Zn$_2$SbAs in No. 29 was studied in HSE06 hybrid DFT, where its calculated E$_g$ (direct) equals 0.88 eV.
Within HSE06 hybrid DFT, Na$_4$PoO$_5$ in No. 2 is found to have a calculated E$_g$ (direct) of 2.82 eV.
Within HSE06 hybrid DFT, defect chalcopyrite HgGa2Se4 in I-4 is found to have a calculated E$_g$ (direct) of 1.90 eV. Measurements on HgGa2Se4 (I-4) find a smallest direct gap of 1.95 eV (thiogallate, 300 K, optical).
KSi$_2$As$_3$ in No. 15 was studied in HSE06 hybrid DFT, where its calculated E$_g$ (direct) equals 1.57 eV.
Within HSE06 hybrid DFT, ZrSnTe$_3$ in No. 70 is found to have a calculated E$_g$ (direct) of 1.03 eV, a crystallographic density D$_x$ of 5.76 g/cm³ and a decomposition energy (negative if stable) of 30 meV per atom.
Ag2MgSiSe4 in I-42m was studied in HSE06 hybrid DFT, where its calculated E$_g$ (direct) equals 1.86 eV.
Within r2SCAN meta-GGA, RaAu2SnS4 in I222 is found to have a calculated E$_g$ (direct) of 1.64 eV.
Within HSE06 hybrid DFT, NaBH4 in P42/nmc is found to have a calculated E$_g$ (direct) of 7.64 eV.